Simulation summary

Compound	Space group	System	Functional	Remark	Total spin moment per cell [Bohr magnetons]	Highest spin magnetic moment among all atomic sites [Bohr magnetons]
hafnium trisulfide	P2_1/m, no. 11	In_{S} (site 1 of 3), 4.17% In	LDA	doubtful	0.047	0.006
In2BAs3	P3m1	Fe substituting for In (site 4 of 4), 1 in 16	AM05	doubtful: the moment doesn't fit the electron count, so bands are partly filled on this k-mesh	3.436	2.825
CuNO3	R-3c	Si substituting for N, 1 in 8	N12	-	0.999	0.135
YSc2N3	Pmmn, no. 59	C_{N} (next to 4 Sc and 2 Y), 4.17% C	r2SCAN	doubtful: the moment doesn't fit the electron count, so bands are partly filled on this k-mesh	0.694	0.312
In2Ga4PAs5	P3m1, no. 156	Pb_{In} (next to 1 As and 3 P), 25% Pb	optB86b-vdW	doubtful	0.157	0.030
Sr4HfCoO8	Cmmm, no. 65	neutral V_{O} (next to 1 Hf), 28-atom cell	r2SCAN+rVV10	-	8	3.011
CuZnP2O7	C2	neutral Cu interstitial, 33-atom cell	PBEsol+U	-	2	0.699
delafossite copper(I) aluminate	R-3m, no. 166	Ru_{Al}, 1 in 7	optB88-vdW	-	1	0.752
PtTeCl2	P21/m	Se substituting for Cl (1-fold site), 1 in 16	r2SCAN	-	1	0.414
Ga2Al4AsSb5	Pmm2, no. 25	Ge_{Ga}, 1 in 8	LDA	doubtful	0.000	0.000
Ag2AlAsS4	P1, no. 1	Ge_{As}, 1 in 4	DSH	-	1	0.201
triclinic CaGe2O5	-	Ir_{Ge} (site 3 of 3), 1 in 8	MS-B86bl	-	1	0.598
RbAuI4O12	C2	Mo substituting for I (site 1 of 2), 1 in 8	PBEsol	-	1	0.369
GaAl2B2As5	R3m, no. 160	Pb_{Ga}, 1 in 4	r2SCAN+rVV10	doubtful: the moment doesn't fit the electron count, so bands are partly filled on this k-mesh	0.556	0.108
MnBiVO5	P1, no. 1	Ag_{Mn}, 1 in 4	r2SCAN	-	4	4.244
ordered Ga0.375Al0.625P0.875As0.125	R3m, no. 160	neutral Ga_{i}, 48-atom cell	r2SCAN	doubtful	0.214	0.010